We ran DFT-r2SCAN on a (210)-oriented surface of CaLaN3 (space group #129) and found that its surface energy is 0.70 J/m².

We ran DFT-r2SCAN on a (171)-oriented surface of AlPt5Zr (space group #65) and found that its surface energy is 1.80 J/m².

We ran DFT-r2SCAN on the (11-1) surface of Ca24Mg7PtO32 (space group C2/m) and found that its surface energy is 1.17 J/m².

We ran DFT-r2SCAN on a (010)-oriented surface of Ba16NO39ReW7 (space group #8) and found that its surface energy is 1.17 J/m².

We ran r2SCAN+U+rVV10 on the (100) surface of CuGeO3 (space group C2/m) and found that its surface energy is 0.28 J/m².

We ran r2SCAN+U on a (112)-oriented surface of inverse spinel Ga2MnO4 (space group #91) and found that its surface energy is 1.38 J/m².

When a (114)-oriented surface of NbPt3 (space group #139) is calculated with DFT-r2SCAN, the surface energy is 2.26 J/m².

We ran DFT-r2SCAN on a (10-13)-oriented surface of BeCMg (space group #194) and found that its surface energy is 1.71 J/m².

When a (01-15)-oriented surface of rhombohedral B2Mo is calculated with DFT-r2SCAN, the surface energy is 2.93 J/m².

When a (100)-oriented surface of N8Ti6W (space group #225) is calculated with DFT-r2SCAN, the surface energy is 1.22 J/m².

We ran DFT-r2SCAN on a (110)-oriented surface of AlF8LiMg2 (space group #113) and found that its surface energy is 0.76 J/m².

When the (10-2) surface of VReSi4 (space group P21/m) is calculated with DFT-r2SCAN, the surface energy is 2.16 J/m².